HSE06@PBE gives a sheet of Sn2GeCdO4 a computed smallest direct gap of 2.210 eV.

r²SCAN+rVV10 predicts that a sheet of LiAlCl4 has an ionization energy of 8.00 eV.

SevenNet-l3i5 (machine-learned potential) predicts that ZnCd2Se3 (No. 119) has a bulk modulus of 48 GPa.

PET-MAD-S 1.6 (machine-learned potential) gives Ge4Se3S (P-1) (remark: doubtful: it includes the strain energy of another functional's geometry) an energy relative to the Pm order of -1.003 meV/atom.

DFT (PBE) gives TiSiC2 (Cm) (at 1.5 GPa) a computed band gap of 0.98 eV.

DFT (PBE) predicts that Mo3Ag (No. 65) has a density of states within about 0.2 eV of the Fermi level of 0.691 states/eV per atom, a mean Fermi velocity of 5.615 10⁵ m/s, a shear modulus (Hill average) of 42.87 GPa, a Young's modulus (Hill average) of 119.9 GPa, a Drude plasma energy (mean over directions) of 6.396 eV and a resistivity times mean free path, ρλ (mean over directions) of 8.056 10⁻¹⁶ Ω m².

DFT (PBEsol) predicts that NbPb2ScO6 (No. 123) has a volume of 13.2 Å³/atom.

DFT (PBE) gives MoRu (P-6m2) (-0.8% biaxial strain in the (0001) plane) a volume of 14.6 Å³/atom.

DFT (PBE) gives MgZn3O4 (Cm) (-3% biaxial strain in the (100) plane) a longest distance from O to its first shell of neighbours of 1.994 Å and a strain normal to the (100) plane of 2.706 %.

PW91 predicts that TiZr2HfO8 (No. 21) ((001) biaxial strain, ε∥ = +3.6%, ε⊥ = 0) has an energy relative to the unstrained cell of 38.03 meV/atom and a mean in-plane stress, positive in tension of 11.48 GPa.

HSE06@PBE gives ordered Sn0.5Si0.5O2 (No. 5) (+3% (100) biaxial strain) a computed smallest direct gap of 4.554 eV.

WC predicts that B2 ZnTi (-1.6% (001) biaxial strain) has an energy relative to the unstrained cell of 1.820 meV/atom and a mean in-plane stress, positive in tension of -0.992 GPa.

CHGNet 0.3.0 (machine-learned potential) predicts that BaSrNiO3 (Imm2) has a lowest optical phonon at the zone centre (negative if imaginary) of 72.88 cm⁻¹.

GW (G0W0@PBE) predicts that ordered CdSe0.5Te0.5 (No. 160) has a computed band gap of 0.86 eV.

SevenNet-l3i5 (machine-learned potential) gives L10 IrMn (P4/mmm) (+1.2% biaxial strain in the (110) plane) an energy relative to the unstrained cell of 3.220 meV/atom and a mean in-plane stress, positive in tension of 3.151 GPa.

r²SCAN+D3(BJ) gives wurtzite GeC (No. 186) (pressure: 3 GPa) a volume of 11.7 Å³/atom.